Calculations on monoclinic C<sub>12</sub>H<sub>6</sub>KN<sub>4</sub>O<sub>2</sub>S (P2<sub>1</sub>/m) with r2SCAN+rVV10 yield a net magnetization of 0.00 μB per atom.